Crystal  Space group  Method  Remark  Energy of mixing ΔE_mix (reference states: CsH2N and KH2N, both in space group Cm) [meV/atom]
CsK2H6N3  Cm  revTPSS  doubtful: it includes the strain energy of another functional's geometry  3.484